Relaxed structures from a DFT study of interstitial F near the interface of amorphous HfO2 on amorphous InGaZn4O7

They can include metastable forms and reference structures, such as a clean host or a free molecule. Learned potentials proposed many of the starting structures, and made any amorphous part.

A periodic cell (FGa22Hf80In22O314Zn88, charge +1), relaxed in HSE06:
527
Lattice="11 11 0 -11 11 0 0 0 26.5684" pbc="T T T"
O -6.605 8.628 0.122
F 4.33 8.645 0.283
O -0.02 7.13 0.565
O -0.02 18.129 0.551
O 2.942 6.578 0.69
O 2.962 17.485 0.652
In 1.463 2.489 0.857
O -4.214 8.969 0.893
O -1.286 9.495 0.864
In 1.415 13.522 0.875
O -1.317 20.496 0.876
O 6.655 8.983 1.012
Zn -3.655 7.102 1.099
Zn 0.169 10.773 1.052
Zn -3.655 18.13 1.095
Zn 0.143 21.777 1.052
O -4.829 5.55 1.322
O -4.844 16.567 1.295
Zn -8.144 8.374 1.415
Zn -5.109 12.8 1.405
O 1.312 4.465 1.465
O -9.143 9.968 1.485
O -5.842 10.983 1.498
Zn 5.932 12.847 1.466
O 1.293 15.49 1.47
O 1.839 9.929 1.6
In -3.015 10.513 1.562
In 7.968 10.483 1.611
O 5.143 11.031 1.561
Zn 2.67 8.266 1.718
O -0.144 1.576 2.032
Zn 4.423 6.019 1.999
O -0.153 12.571 2.027
Zn 4.418 17.028 1.966
Zn -0.846 7.923 2.184
Zn -7.68 11.061 2.164
Zn 3.291 11.08 2.197
Zn -0.832 18.91 2.18
O -3.193 12.429 2.294
O 7.811 12.417 2.318
Zn -5.458 9.159 2.469
O -8.379 12.861 2.482
O 2.606 12.879 2.488
O -5.608 14.242 2.568
O 5.401 14.259 2.635
O -2.106 4.114 2.705
Zn -4.082 4.405 2.726
Zn 5.512 9.141 2.678
O -2.114 15.121 2.692
Zn -4.092 15.381 2.689
Ga -1.703 2.353 2.786
O -2.571 7.229 2.785
Ga -1.714 13.359 2.774
O -2.577 18.255 2.781
O -6.758 7.824 2.856
O 4.205 7.784 2.927
Zn 1.463 5.148 3.22
Zn 1.47 16.194 3.214
O 3.449 5.4 3.619
O -3.949 9.951 3.56
O 7.052 9.973 3.623
O 3.451 16.447 3.623
Zn 0.985 1.84 3.726
O 0.121 6.499 3.664
Zn 0.971 12.861 3.738
In -7.26 14.201 3.731
In 3.719 14.234 3.747
O 0.106 17.517 3.661
O -0.747 9.164 3.921
O -0.734 20.179 3.925
O 4.014 10.536 4.018
O -7.014 10.586 4.014
In -1.949 5.7 4.139
In -1.968 16.71 4.126
O 1.727 3.522 4.443
Zn -2.798 8.659 4.414
Zn -5.212 11.223 4.39
Zn 5.786 11.272 4.426
O 1.719 14.549 4.438
O -1.037 1.88 4.519
Zn 8.243 8.696 4.47
O -1.038 12.876 4.505
O -3.899 4.886 4.647
O 2.175 8.344 4.569
O -3.923 15.891 4.614
Ga 3.657 18.09 4.567
O 2.199 19.352 4.605
Ga 3.586 6.991 4.681
Zn -0.863 10.937 4.727
Zn 10.152 10.945 4.748
Ga 0.388 7.947 4.783
Ga 0.408 18.955 4.778
O -5.975 13.081 5.032
O -9.72 11.308 5.108
O 1.289 11.304 5.098
O 5 13.084 5.053
Ga -8.256 10.039 5.182
Ga 2.737 10.017 5.173
Zn -4.631 14.376 5.494
Zn 6.357 14.375 5.506
O -2.707 7.196 5.673
O -5.938 7.402 5.7
O 5.051 7.391 5.716
O -2.721 18.191 5.676
Zn 1.057 4.682 5.918
O -0.943 4.966 5.872
Zn 1.035 15.688 5.93
O -0.966 15.959 5.858
Zn -1.43 3.068 6.113
Zn -4.47 6.154 6.105
O -2.091 10.429 6.125
O 8.896 10.41 6.122
Zn -1.432 14.063 6.104
Zn -4.473 17.15 6.093
O 2.414 6.096 6.246
O 2.347 17.075 6.327
O -4.978 10.862 6.379
O 6.009 10.861 6.404
O 0.097 7.93 6.588
O 0.071 18.936 6.575
Ga 1.194 1.357 6.66
Ga 1.194 12.341 6.658
O -3.229 13.431 6.74
O 7.77 13.425 6.742
Zn -5.637 8.997 6.765
Zn 5.36 8.987 6.769
Zn -6.321 12.317 6.768
Zn 4.676 12.323 6.794
O 0.474 3.002 6.935
O -7.679 9.53 6.889
O 3.283 9.491 6.888
Ga -3.31 11.521 6.949
O 0.464 13.983 6.928
O -5.637 15.517 6.895
O 5.357 15.52 6.904
Ga 7.69 11.514 6.955
In -1.535 6.574 7.335
In -1.537 17.569 7.327
Zn -0.812 9.568 7.372
O -8.14 12.144 7.411
O 2.858 12.123 7.413
Zn -0.805 20.569 7.378
Zn 3.722 5.309 7.515
Zn 3.7 16.299 7.503
Zn 2.004 7.678 7.565
Zn 1.965 18.63 7.582
O 0.113 0.306 7.714
O 0.135 11.283 7.725
O -3.37 5.542 7.994
O -3.366 16.535 7.993
O 6.344 8.35 8.369
O -4.656 8.352 8.369
In -4.414 14.671 8.428
In 6.579 14.676 8.437
Ga -8.326 10.462 8.473
Ga 2.665 10.463 8.483
O -5.753 13.035 8.502
O 5.247 13.036 8.52
Zn 0.646 3.896 8.734
O -0.319 5.58 8.741
O -1.608 8.394 8.75
Zn 0.648 14.889 8.726
O -0.315 16.577 8.731
O 3.494 6.901 8.848
O -3.299 11.271 8.755
O 7.708 11.268 8.76
O -1.603 19.392 8.755
O 1.461 20.094 8.829
O 2.614 4.163 8.908
O 1.472 9.091 8.864
O 2.612 15.147 8.917
O 3.495 17.9 8.876
Zn -7.673 13.364 9.21
Zn 3.326 13.361 9.229
Ga 0.256 0.925 9.45
Zn -6.365 8.36 9.48
Zn 4.637 8.357 9.49
Ga 0.256 11.923 9.455
In -4.256 6.47 9.623
O -6.802 10.257 9.605
O 4.197 10.255 9.604
Zn -5.256 11.547 9.617
Zn 5.747 11.539 9.624
In -4.252 17.472 9.615
O -0.298 2.595 9.821
In 7.712 9.349 9.807
In -3.298 9.354 9.804
O -8.945 11.774 9.832
O 2.056 11.783 9.842
O -0.306 13.592 9.816
O -5.644 15.916 10.034
O 5.359 15.908 10.039
In -0.071 8.943 10.291
In -0.056 19.944 10.294
O -0.877 10.874 10.388
O 10.132 10.875 10.39
Zn -2.744 12.364 10.434
Zn 8.259 12.366 10.434
O -3.636 14.134 10.403
O 7.373 14.136 10.406
In 3.311 5.525 10.463
Ga -0.723 5.931 10.472
In 3.309 16.514 10.464
Ga -0.717 16.93 10.462
O -2.568 6.127 10.885
O -4.936 7.996 10.868
O 6.084 8.005 10.865
O -2.563 17.126 10.875
O -6.926 13.101 11.042
O 0.51 7.139 11.082
O -4.096 10.99 11.092
O 6.914 10.99 11.094
O 4.083 13.095 11.054
O 0.527 18.133 11.068
Zn -5.434 14.364 11.364
Zn 5.575 14.359 11.37
O -2.072 8.874 11.486
In -7.664 10.988 11.534
In 3.332 10.994 11.541
O -2.057 19.872 11.49
Zn -2.571 4.278 11.639
Zn -2.571 15.276 11.629
O -0.571 4.564 11.718
O -0.574 15.563 11.71
Zn -0.234 2.634 11.777
Zn -0.232 13.636 11.774
O -9.395 9.813 11.934
O 1.597 9.833 11.947
O 3.708 6.975 12.004
O 2.318 4.623 12.095
O 2.302 15.612 12.084
O 3.712 17.918 12.077
Zn 2.05 7.981 12.165
Zn -1.573 10.626 12.239
Zn 9.427 10.627 12.237
Zn 2.056 18.962 12.175
O -1.919 12.606 12.287
O 9.082 12.608 12.29
Zn -8.255 13.679 12.399
Zn 2.75 13.684 12.406
Zn -2.695 18.39 12.541
Zn -2.697 7.398 12.554
Ga -5.834 7.955 12.578
Ga 5.167 7.966 12.571
O -6.288 9.742 12.591
O 4.716 9.756 12.592
Zn -4.628 10.788 12.941
Zn 6.375 10.798 12.941
O 1.021 1.842 12.977
O 1.023 12.849 12.977
Zn 0.558 5.463 13.079
Zn 0.543 16.462 13.08
O -5.86 15.018 13.174
O 5.145 15.022 13.173
O -4.457 7.037 13.426
O 6.544 7.036 13.412
O -7.281 11.944 13.453
O 3.715 11.953 13.463
O -2.816 4.112 13.562
O -2.822 15.105 13.552
Zn 3.481 16.122 13.627
Zn 3.471 5.078 13.668
Zn -9.946 10.868 13.69
Zn 1.049 10.873 13.699
O 1.403 7.13 13.775
O -4.463 12.62 13.783
O 6.543 12.629 13.781
O 1.389 18.13 13.784
O -1.446 6.67 13.889
O -0.796 9.976 13.876
Ga -2.736 13.277 13.852
Ga 8.27 13.284 13.856
O -1.441 17.655 13.871
O -0.793 20.982 13.876
Zn -4.508 5.094 13.977
Zn -4.509 16.094 13.963
Zn -0.245 8.13 14.333
O -3.835 9.595 14.285
O 7.158 9.603 14.285
Zn -0.262 19.127 14.333
O 2.945 3.194 14.406
O 2.956 14.214 14.411
O -0.069 4.277 14.645
Zn -6.926 10.265 14.61
Zn 4.077 10.268 14.605
O -0.077 15.268 14.641
O -6.49 8.207 14.729
O 4.514 8.195 14.709
Hf -6.197 13.232 14.68
Hf 4.807 13.243 14.675
O -8.816 9.734 14.903
O 2.19 9.735 14.908
Hf 1.124 2.691 14.989
Hf 1.136 13.699 14.984
O -1.708 12.524 15.173
O 9.304 12.538 15.175
Hf -1.727 16.263 15.345
Hf -1.718 5.272 15.357
Hf 2.58 7.718 15.423
Hf -2.261 10.331 15.37
Hf 8.741 10.335 15.361
O 3.098 16.766 15.445
Hf 2.573 18.723 15.428
O 3.09 5.756 15.466
Hf -4.497 7.849 15.528
Hf 6.508 7.845 15.515
O -3.732 5.901 15.616
O -10.037 11.857 15.601
O 0.968 11.865 15.597
O -3.741 16.892 15.605
O -6.229 11.688 16.015
O 4.781 11.692 16.01
O -5.921 14.763 16.043
O 5.102 14.773 16.039
O -2.533 8.353 16.116
O -2.516 19.338 16.064
O -2.802 3.774 16.239
O 0.645 7.948 16.159
O -2.808 14.763 16.227
O 0.637 18.974 16.161
O -0.75 10.003 16.612
O -3.458 11.455 16.561
O 7.552 11.464 16.557
O -0.775 21.011 16.63
O 1.826 3.301 16.814
O 1.819 14.32 16.813
Hf -9.715 10.271 16.86
Hf 1.306 10.281 16.863
O -5.614 6.568 17.017
O 5.388 6.562 17.021
O -5.136 9.101 17.007
O 5.882 9.095 16.996
Hf 3.38 4.617 17.14
O -1.181 6.034 17.146
Hf 3.383 15.628 17.113
O -1.181 17.029 17.127
O 2.909 8.747 17.197
O -8.113 8.761 17.206
Hf -2.265 13.071 17.207
Hf 8.742 13.076 17.215
Hf -4.408 4.712 17.368
Hf -4.41 15.699 17.369
Hf -0.933 19.036 17.447
Hf -0.912 8.047 17.455
Hf 5.86 11.061 17.65
Hf -5.156 11.064 17.665
O -0.75 3.509 18.052
O -9.078 11.683 18.081
O 1.934 11.71 18.071
O -0.761 14.512 18.063
Hf -6.528 7.924 18.189
Hf 4.486 7.916 18.187
O -0.858 1.041 18.309
O 2.996 6.218 18.348
O -0.862 12.034 18.299
O -3.769 13.82 18.311
O 7.247 13.836 18.327
O 2.979 17.215 18.315
Hf 0.9 2.291 18.517
Hf 0.899 13.31 18.518
O -6.119 15.238 18.506
O 4.883 15.257 18.492
O 0.315 9.4 18.635
O -3.328 5.789 18.748
O -3.326 16.753 18.73
O 0.259 20.395 18.665
O -2.245 8.651 18.929
O 4.721 9.874 18.933
O -2.32 19.625 18.858
O -6.267 9.87 18.968
O -3.526 11.248 19.023
O 7.48 11.24 19.03
O 2.315 3.793 19.214
Hf -1.466 5.068 19.189
O -5.921 12.472 19.216
O 5.094 12.484 19.196
O 2.314 14.792 19.219
Hf -1.464 16.09 19.19
O 0.315 17.857 19.35
O 0.333 6.877 19.366
Hf -1.648 10.6 19.562
Hf 9.366 10.561 19.553
O -5.357 7.417 19.832
O 5.648 7.457 19.877
Hf 1.858 5.678 20.083
Hf -6.833 14.207 20.093
Hf 4.19 14.232 20.082
Hf 1.857 16.674 20.071
Hf -3.338 7.671 20.297
Hf 7.678 7.734 20.342
Hf 7.202 12.945 20.304
Hf -3.81 12.956 20.292
O -2.361 3.589 20.379
Hf 1.049 8.755 20.358
O -2.369 14.613 20.371
Hf 1.068 19.751 20.364
O 0.635 1.983 20.523
O 2.358 10.323 20.512
Hf 4.303 10.977 20.489
O 0.604 12.997 20.525
O -8.6 10.285 20.554
Hf -6.649 10.95 20.559
O 2.768 18.559 20.611
O -0.067 4.658 20.723
O 2.746 7.572 20.654
O -0.074 15.672 20.74
O -2.036 12.102 20.849
O -2.02 6.373 20.919
O 8.971 12.072 20.854
O -0.142 10.328 21.048
O -2.034 17.401 20.952
O 3.303 12.669 21.146
O -5.116 14.374 21.106
O 5.898 14.378 21.118
O -0.095 21.336 21.073
O 3.577 4.987 21.194
O 8.485 9.415 21.212
O -7.68 12.639 21.192
O 3.59 15.996 21.173
O -2.657 9.498 21.301
O -4.846 11.503 21.436
O 6.102 11.5 21.446
Hf -0.988 2.691 21.565
Hf -1.02 13.723 21.574
Hf -6.304 7.366 21.662
Hf 4.687 7.405 21.681
Hf -9.43 11.671 21.839
Hf 1.569 11.706 21.82
O -6.276 9.421 21.89
O 4.585 9.461 21.853
O -0.076 7.982 22.069
O -0.008 18.98 22.061
O -4.284 7.954 22.164
O 1.369 5.94 22.321
O 6.642 8.133 22.294
O 1.424 16.936 22.307
Hf -0.774 5.855 22.433
Hf -0.734 16.883 22.446
O 5.864 5.906 22.593
O -5.271 5.858 22.652
Hf -4.401 10.021 22.709
O -3.129 13.531 22.674
O 7.84 13.49 22.693
Hf 9.804 9.836 22.808
Hf -1.126 9.857 22.841
O -0.168 1.16 22.939
Hf 6.29 10.156 22.879
Hf -4.462 15.038 22.939
O 1.742 3.307 23.005
O -9.282 9.722 23.02
O 1.63 9.734 22.96
O -0.145 12.147 22.957
O 1.788 14.278 23.025
Hf 6.546 15.051 22.97
Hf 2.967 4.729 23.144
Hf 2.997 15.716 23.134
O -0.717 3.917 23.184
O -0.666 14.921 23.196
O 3.5 7.09 23.319
O -2.728 5.478 23.429
Hf 1.502 7.733 23.432
O 3.572 18.253 23.359
O 8.175 10.829 23.52
O -2.668 16.447 23.455
Hf 1.556 18.723 23.455
O -2.718 10.88 23.568
O -6.377 14.521 23.629
O 4.637 14.482 23.664
O -2.097 19.175 23.745
O -2.168 8.276 23.813
O -8.685 12.021 23.794
O 2.405 11.987 23.766
Hf -3.803 18.006 24.035
Hf -3.885 7.067 24.102
O -5.272 11.606 24.23
O 5.668 11.584 24.307
Hf 0.561 2.462 24.478
O 0.004 6.731 24.504
O -4.943 8.886 24.496
O 5.084 8.932 24.464
Hf 0.53 13.494 24.487
O 0.009 17.698 24.487
Hf -3.253 12.506 24.647
Hf 7.8 12.502 24.635
O -0.162 9.618 24.717
O -0.222 20.655 24.697
O 6.495 8.972 24.83
Hf -6.953 12.898 24.845
Zn -1.858 4.142 24.886
Hf 4 12.95 24.912
O -3.838 14.588 24.949
Zn -1.858 15.131 24.899
O 2.5 16.654 24.879
O 2.532 5.626 24.964
Hf -9.163 10.429 25.001
Hf 1.844 10.463 24.962
O 7.193 14.555 24.971
O -1.443 2.074 25.108
O -1.468 13.109 25.104
O 5.609 6.215 25.241
O 2.273 8.466 25.207
O -5.389 6.124 25.263
O 2.151 19.405 25.284
Hf 3.868 7.15 25.439
Hf -7.082 7.165 25.471
O 2.39 2.885 25.619
O 2.361 13.908 25.643
Hf -1.111 19.076 25.627
O -0.023 4.113 25.726
Hf -1.146 8.09 25.652
O -7.334 11.034 25.731
O -0.02 15.107 25.754
O -2.787 6.963 25.912
O 3.612 11.087 25.86
O -2.779 18.002 25.915
Hf -5.441 10.191 26.047
O 0.806 11.864 26.047
O 0.807 0.868 26.057
Hf 5.524 10.327 26.208
Zn -5.095 15.427 26.24
O -3.72 11.394 26.311
O 7.259 11.428 26.347
Zn 5.929 15.408 26.261
Hf 1.082 5.623 26.416
O -5.897 13.622 26.355
O 5.108 13.618 26.411
Hf 1.106 16.645 26.392
